| compound | symmetry | system | functional | remark | highest single-atom vibrational wavenumber in a 64-site cell with one k-point and all other atoms frozen [cm⁻¹] |
|---|---|---|---|---|---|
| diamond cubic Si | Fd-3m | interstitial Cl, charge +1, C2 symmetry, atom: the defect's Cl, with 2 Si as neighbours | RPBE at r2SCAN's lattice | further local modes may be missing | 385 |